[HSE06] triclinic CsTiSeS2(100) surface in P-1, 21.5 Å slab: electron affinity = 3.73 eV
[r2SCAN+SOC] rock-salt zirconium carbide in Fm-3m, substitutional bromine on the carbon site, 1 out of 16: substitution energy = 1.70 eV
[HSE06] hexagonal Ni3AgIn2 in P-6m2, substitutional zinc on the indium site (6-fold site), 1 out of 12: density of states within about 0.4 eV of the Fermi level = 0.452 states/eV per atom
[GW (G0W0 from r2SCAN)] rhombohedral CdZnSeTe in R3m, neutral zinc-on-tellurium antisite, 28 atoms per supercell: computed widest gap near the Fermi level = 0.803 eV, computed gap between filled and empty levels = 0.803 eV
[LDA] Ga2AlBAs4 in R3m, (11-20) surface, 3.9 Å film: electron affinity = 3.89 eV
[MN15] monoclinic CuAgZnZrSe4 in C2: computed band gap = 3.41 eV
[r2SCAN] orthorhombic NaCNS in Pnma, substitutional chlorine on the sulfur site, 1 out of 8: net spin moment of the cell = 1 μB, largest spin moment on one atom = 0.348 μB
[MS-PBEl] tetragonal TiTaMo2 in P4/mmm: density of states within about 0.4 eV of the Fermi level = 1.192 states/eV per atom